Cu4BN2Cl (P4/mmm) | PET-OMat-S (machine-learned potential) | E_form 0.12 eV per atom
MgGeO2 (P4mm) | LDA | E_form -1.75 eV per atom
AgGaSTe (R3m, #160) | PBEsol | E_form -0.19 eV per atom
GeCO4 (C2, #5) | PBE | E_form -1.31 eV per atom
MoV3O8 (C2/m) | LDA (remark: doubtful) | E_form -2.79 eV per atom
Ca3Ce3Sn2 (Pmmm) | revPBE (remark: doubtful: it includes the strain energy of another functional's geometry) | E_form -0.25 eV per atom
KLiTa2O6 (C2, #5) | PBEsol | E_form -2.70 eV per atom
CdMnO3 (I4/mcm, #140) | PBE (remark: doubtful: it includes the strain energy of another functional's geometry) | E_form -1.37 eV per atom